DFT results

[LAK ΔSCF on r2SCAN geometries] low-density a-InGaZnO4 (ρ = 4.75 g/cm³), O atom (neighbours Ga at 1.84 Å (which has 3 O), Ga at 1.87 Å (4 O), In at 2.34 Å (5 O); 2.59 Å from the defect) at an O vacancy holding two H (charge 0; as two H on metals; the missing O was bonded to 2 In, 1 Ga and 1 Zn; nearest metals In at 2.0 Å, Ga at 2.3 Å, In at 2.5 Å, Zn at 2.5 Å and Zn at 3.4 Å) (remark: not checked against measurements; a learned potential made the glass): O 1s BE shift vs. mean O BE of the defect-free film = 0.11 eV